DFT results

* B2 VRu in Pm-3m: PET-OMAD-S (machine-learned potential) formation energy from the elements -0.23 eV atom⁻¹
* GeSiN2O in P21, -0.75% biaxial strain in the (100) plane: DFT (r2SCAN) (remark: doubtful) mh* (harmonic average over directions) 1.882 m_e
* FH₄N phase I, +1% biaxial strain in (0001), no Poisson relaxation: DFT-LDA lowest zone-center optical phonon frequency (negative if imaginary) 64.41 cm-1, direction-averaged optical dielectric constant 1.832, long-wavelength index of refraction (isotropic average) 1.353, birefringence (ne − no) 0.001; vs expt.: unstrained FH4N (solid, P63mc): refractive index = 1.312 (long-wavelength limit, n infinity)
* orthorhombic O₅SiW in No. 38: DFT (PBE) theoretical band-gap energy 0.00 eV
* orthorhombic Si₄TaTi in No. 22: PET-OMat-S (machine-learned potential) atomic volume 14.4 Å^3/atom
* orthorhombic N₂OSi₂ in No. 36, +3% biaxial strain in (001), no Poisson relaxation: SevenNet-l3i5+D3(BJ) (machine-learned potential) strain energy per atom 23.05 meV atom⁻¹, direction-averaged in-plane stress σip (positive for tension) 10.47 GPa
* tetragonal CaPbS₂ in No. 123: DFT (PBE) atomic volume 25.4 Å^3/atom
* trigonal C₄Ge₄Si₇Sn in No. 156: PET-OMAD-S (machine-learned potential) atomic volume 15.1 Å^3/atom